BaSrTi2O6 (Pm), neutral O vacancy (site 1 of 4), 30-atom cell, from the pure elements by GGA-PBE (remark: doubtful: it includes the strain energy of another functional's geometry) => defect formation energy 5.23 eV
ordered Mg₀.₅Zn₀.₅F₂ (No. 65), neutral Zn vacancy, biaxially strained by -2% in the (001) plane (tetragonal {001}), cell of 24 atoms, relative to the elemental phases by PET-OMat-S (machine-learned potential) => defect formation energy 8.45 eV
orthorhombic perovskite barium zirconium sulfide, neutral Zr vacancy, 40-atom cell, μi = μi(pure element) by GGA-PBEsol => defect formation energy 6.84 eV
spinel Ge₂SiN₄, neutral Si-on-Ge antisite defect, 28-atom cell, μi = μi(pure element) by DFT-LDA (remark: doubtful: it includes the strain energy of another functional's geometry) => defect formation energy -2.46 eV
ScInAlN₃ (No. 156), neutral In vacancy, 24-atom cell, μi = μi(pure element) by GGA-PBE (remark: doubtful: it includes the strain energy of another functional's geometry) => defect formation energy 3.49 eV
HfTiO4 (P21212), neutral Hf vacancy, 24-atom cell, from the pure elements by GGA-PBEsol => defect formation energy 16.96 eV
MnP-type palladium monosilicide (No. 62), neutral Pd interstitial, 32-atom cell, Si-rich growth conditions by GGA-PBEsol => defect formation energy 2.46 eV
hafnium germanate (HfGeO₄) (No. 65), neutral Ge-on-Hf antisite defect, 24-atom cell, μi = μi(pure element) by MACE-MPA-0+D3(BJ) (machine-learned potential) => defect formation energy 5.76 eV
PtNi₂ (No. 71), neutral Ni vacancy, 27-atom cell, Pt-rich growth conditions by GGA-PBEsol => defect formation energy 1.41 eV
Ag₃Zn (No. 221), neutral Ag vacancy, 32-atom cell, Ag-rich growth conditions by GGA-PBEsol => defect formation energy 0.81 eV
ordered Zr₀.₂₅Ti₁.₇₅N (No. 38), neutral N vacancy (site 1 of 3), 24-atom cell, μi = μi(pure element) by PBEsol+SOC (remark: doubtful: it includes the strain energy of another functional's geometry) => defect formation energy 4.71 eV
ordered In₀.₅Al₀.₅Sb (No. 115), neutral In-on-Al antisite defect, 32-atom cell, μi = μi(pure element) by DFT-LDA (remark: doubtful: it includes the strain energy of another functional's geometry) => defect formation energy 0.07 eV